Calculated properties

GAM gives As1 Cd6 S2 Se5 Zn2 (space group Pm) (close pair) (remark: doubtful: it includes the strain energy of another functional's geometry) a defect–defect interaction energy (negative if attractive) of -0.270 eV.

HSE12 predicts that Mg5Pt20Zn13Sn2 (space group C2/m) (middle pair) (remark: doubtful: it includes the strain energy of another functional's geometry) has a defect–defect interaction energy (negative if attractive) of -0.030 eV.

r²SCAN+SOC gives Al4 C8 Sb1 Ti11 (space group Aem2) (far pair) (remark: doubtful: it includes the strain energy of another functional's geometry) a defect–defect interaction energy (negative if attractive) of 0.212 eV.

DFT (PBEsol) predicts that Au2 Cu16 Pt3 Zn3 (space group P1) (middle pair) (remark: doubtful: the reference from which the result counts may be unsound) has a defect–defect interaction energy (negative if attractive) of -0.096 eV.

r2SCAN meta-GGA predicts that Al7 C4 Ge1 O4 (space group R3m) (middle pair) (remark: doubtful) has a defect–defect interaction energy (negative if attractive) of -1.524 eV.

PET-OMat-S (machine-learned potential) gives Hf1 Mn4 Nb5 Ru2 (space group I4mm) (far pair) a defect–defect interaction energy (negative if attractive) of -0.236 eV.

PET-OMat-S+D3(BJ) (machine-learned potential) predicts that Al16 As5 P10 Si1 (space group P1) (close pair) has a defect–defect interaction energy (negative if attractive) of 0.261 eV.

r2SCAN meta-GGA predicts that Be25As2Te27 (space group Imm2) (close pair) (remark: doubtful) has a defect–defect interaction energy (negative if attractive) of -1.925 eV.

HSE06 hybrid DFT predicts that Ca2Hf2Ge2O9Cl (space group P1) (close pair) (remark: doubtful: it includes the strain energy of another functional's geometry) has a defect–defect interaction energy (negative if attractive) of -3.614 eV.

HSE06 hybrid DFT predicts that Nb9Te16Se2 (space group P1) (close pair) (remark: doubtful: it includes the strain energy of another functional's geometry) has a defect–defect interaction energy (negative if attractive) of -0.079 eV.

rev-vdW-DF2 gives Se4 Ta7 Y1 (space group Imm2) (far pair) (remark: doubtful: it includes the strain energy of another functional's geometry) a defect–defect interaction energy (negative if attractive) of -2.684 eV.

r²SCAN+SOC gives Ag1 B4 Ni7 (space group Immm) (close pair) (remark: doubtful: it includes the strain energy of another functional's geometry) a defect–defect interaction energy (negative if attractive) of -0.083 eV.